First-principles data

## BiCu4Ag (F-43m)
r²SCAN+rVV10+SOC results
remark: doubtful
mean density of states in a window of roughly ±0.4 eV centred on EF: 0.209 states/eV per atom

## LaRhSiN (P4/nmm), neutral La vacancy, 32-atom cell
SOGGA results
mean density of states in a window of roughly ±0.4 eV centred on EF: 0.340 states/eV per atom

## Co2MnV (Fm-3m)
PBEsol results
mean density of states in a window of roughly ±0.4 eV centred on EF: 0.882 states/eV per atom
spin polarisation of the electronic states near the Fermi level: 28.37 %
largest single-site spin moment (m_max): 2.945 μ_B

## SnAg2PdMg4 (C2/m)
PBEsol results
mean density of states in a window of roughly ±0.4 eV centred on EF: 0.294 states/eV per atom

## Cr2W (P6_3/mmc)
r²SCAN results
mean density of states in a window of roughly ±0.4 eV centred on EF: 1.217 states/eV per atom

## CrGaAl2 (I4/mmm), Ti substituting for Cr, 1 in 8
SOGGA11 results
mean density of states in a window of roughly ±0.4 eV centred on EF: 0.468 states/eV per atom
spin polarisation of the electronic states near the Fermi level: 4.10 %
largest single-site spin moment (m_max): 1.592 μ_B

## Ni2Pd4Fe3 (C2/m)
PBEsol results
mean density of states in a window of roughly ±0.4 eV centred on EF: 0.904 states/eV per atom
spin polarisation of the electronic states near the Fermi level: -55.57 %
largest single-site spin moment (m_max): 3.052 μ_B

## Sr3LaFe4O12 (Im-3m), neutral C interstitial, 40-atom cell
HSE06 results
mean density of states in a window of roughly ±0.4 eV centred on EF: 0.067 states/eV per atom
spin polarisation of the electronic states near the Fermi level: 99.98 %
largest single-site spin moment (m_max): 3.994 μ_B

## Sn2Ca6NS (Fm-3m), substitutional indium on the tin site, 1 of 8 replaced
r²SCAN results
mean density of states in a window of roughly ±0.4 eV centred on EF: 0.463 states/eV per atom

## Zn11Sr (I4_1/amd), substitutional gold on the zinc site (site 1 of 3), 1 of 22 replaced
PBEsol results
mean density of states in a window of roughly ±0.4 eV centred on EF: 0.206 states/eV per atom

## Ni2Nb3 (I4/mmm), neutral niobium vacancy (14-fold site), 25 atoms/cell
PBEsol results
mean density of states in a window of roughly ±0.4 eV centred on EF: 0.980 states/eV per atom

## CoFe6Si (P4/mmm), neutral iron on the cobalt site, 32 atoms/cell
PBEsol results
mean density of states in a window of roughly ±0.4 eV centred on EF: 0.901 states/eV per atom
spin polarisation of the electronic states near the Fermi level: -2.89 %
total spin magnetic moment of the cell: 55.88 μ_B
largest single-site spin moment (m_max): 2.435 μ_B

## Mg3Y3PtPd2 (P31m), Sn substituting for Mg, 1 in 9
HISS results
mean density of states in a window of roughly ±0.4 eV centred on EF: 0.527 states/eV per atom

## AlV3 (Pm-3n)
r²SCAN results
mean density of states in a window of roughly ±0.4 eV centred on EF: 1.426 states/eV per atom

## La2IrPt3Ga4 (C222)
r²SCAN+SOC results
mean density of states in a window of roughly ±0.4 eV centred on EF: 0.519 states/eV per atom

## Y2PdAuAl4 (Amm2)
AM05 results
mean density of states in a window of roughly ±0.4 eV centred on EF: 0.307 states/eV per atom

## NbTaCAs (P-6m2), substitutional gallium on the arsenic site (next to 6 Nb), 1 of 8 replaced
AM05 results
mean density of states in a window of roughly ±0.4 eV centred on EF: 0.326 states/eV per atom

## W3NbS3Se5 (P3m1), substitutional chlorine on the sulfur site (site 1 of 3), 1 of 9 replaced
HSE06+D3(BJ) results
mean density of states in a window of roughly ±0.4 eV centred on EF: 0.197 states/eV per atom

## TiMo2 (I4/mmm), Hf substituting for Ti, 1 in 9
PBEsol results
mean density of states in a window of roughly ±0.4 eV centred on EF: 0.853 states/eV per atom

## Co4Ti3Mg (R-3m), neutral magnesium on the cobalt site (next to 6 Co, 3 Mg and 5 Ti), 32 atoms/cell
PBEsol results
mean density of states in a window of roughly ±0.4 eV centred on EF: 0.789 states/eV per atom
spin polarisation of the electronic states near the Fermi level: 14.86 %
total spin magnetic moment of the cell: 6.146 μ_B
largest single-site spin moment (m_max): 0.625 μ_B

## NbWS2Se2 (C2/m)
r²SCAN+SOC results
mean density of states in a window of roughly ±0.4 eV centred on EF: 0.450 states/eV per atom

## Co2Ru5 (R-3m)
rMS-RPBEl results
mean density of states in a window of roughly ±0.4 eV centred on EF: 1.051 states/eV per atom
spin polarisation of the electronic states near the Fermi level: -15.10 %
largest single-site spin moment (m_max): 1.833 μ_B

## Al2CuIr2FeTi2 (P-4m2)
LDA results
mean density of states in a window of roughly ±0.4 eV centred on EF: 0.583 states/eV per atom

## Nb5Ba2O9 (P4/mmm), substitutional cesium on the barium site, 1 of 4 replaced
mBEEF results
mean density of states in a window of roughly ±0.4 eV centred on EF: 0.181 states/eV per atom